Simulation summary

La5Sn2Ge (Pbam); r2SCAN; energy of formation: -0.84 eV/atom
V12AlSn3 (Fm-3); PBEsol; bulk modulus: 172 GPa